Cu₂ScGeSi (P4/nmm, No. 129), compare: mixture | RPBE against the same mixture | E_RPBE(compound) − E_RPBE(competing-phase mixture): 34 meV atom⁻¹
Au₂Ba (P6/mmm, No. 191), compare: mixture | RPBE against the same mixture | E_RPBE(compound) − E_RPBE(competing-phase mixture): -60 meV atom⁻¹
LiBaHTe (P3m1), compare: mixture | RPBE against the same mixture | E_RPBE(compound) − E_RPBE(competing-phase mixture): 29 meV atom⁻¹
V₃AsN (Cmcm, No. 63), compare: mixture | RPBE against the same mixture | E_RPBE(compound) − E_RPBE(competing-phase mixture): 29 meV atom⁻¹
Mo₅SiSb₂ (I4/mcm, No. 140), compare: mixture | RPBE against the same mixture | E_RPBE(compound) − E_RPBE(competing-phase mixture): 260 meV atom⁻¹
Rh₃Ti₆Y (Cmcm, No. 63), compare: mixture | RPBE against the same mixture | E_RPBE(compound) − E_RPBE(competing-phase mixture): 19 meV atom⁻¹